Computed values

| Crystal | Space group | Method | Result |
|---|---|---|---|
| C16H12BrNO2 | P-1 | r²SCAN+rVV10 | 2p-projected electron count per N site in the occupied bands 3.3; band center ε_2p − E_VBM of occupied N states -6.59 eV; 4p-projected electron count per Br site in the occupied bands 4.9; band center ε_4p − E_VBM of occupied Br states -3.62 eV |
| Sr3ErRhO6 | R-3c | r2SCAN meta-GGA | 5d-projected electron count per Er site in the occupied bands 1.3; band center ε_5d − E_VBM of occupied Er states -3.44 eV; 4d-projected electron count per Rh site in the occupied bands 7.3; band center ε_4d − E_VBM of occupied Rh states -2.37 eV; 2p-projected electron count per O site in the occupied bands 5.1; band center ε_2p − E_VBM of occupied O states -2.95 eV |
| tetragonal As₃Ca₂GeRh₄ | P4̄m2 | r2SCAN meta-GGA | 4s-projected electron count per As site in the occupied bands 1.6; arsenic 4s band centre (filled states only, Fermi level at zero) -12.13 eV; 4p-projected electron count per As site in the occupied bands 3.7; arsenic 4p band centre (filled states only, Fermi level at zero) -4.41 eV |
| LiTaFeGe | F-43m | r2SCAN meta-GGA | 4p-projected electron count per Ge site in the occupied bands 3.3; band center ε_4p − E_VBM of occupied Ge states -3.73 eV |
| orthorhombic Cu₂GaLaO₇Sr₂ | Ima2 | r2SCAN meta-GGA | 4s-projected electron count per Ga site in the occupied bands 0.5; band center ε_4s − E_VBM of occupied Ga states -5.90 eV; 4p-projected electron count per Ga site in the occupied bands 0.8; band center ε_4p − E_VBM of occupied Ga states -3.54 eV; 2p-projected electron count per O site in the occupied bands 5.1; band center ε_2p − E_VBM of occupied O states -2.75 eV |
| YCr2Si2C | P4/mmm | r2SCAN meta-GGA | 2p-projected electron count per C site in the occupied bands 3.2; carbon 2p band centre (filled states only, Fermi level at zero) -4.43 eV |
| orthorhombic CrLiN₂ | Pna2₁ | r2SCAN meta-GGA | 3d-projected electron count per Cr site in the occupied bands 4.2; chromium 3d band centre (filled states only, Fermi level at zero) -4.01 eV; 2p-projected electron count per N site in the occupied bands 4.1; nitrogen 2p band centre (filled states only, Fermi level at zero) -3.79 eV |
| Gd2Au | Pnma | r2SCAN meta-GGA | 5d-projected electron count per Gd site in the occupied bands 2.2; gadolinium 5d band centre (filled states only, Fermi level at zero) -1.72 eV; 4f-projected electron count per Gd site in the occupied bands 7.0; gadolinium 4f band centre (filled states only, Fermi level at zero) -5.68 eV; 5d-projected electron count per Au site in the occupied bands 9.5; gold 5d band centre (filled states only, Fermi level at zero) -5.04 eV |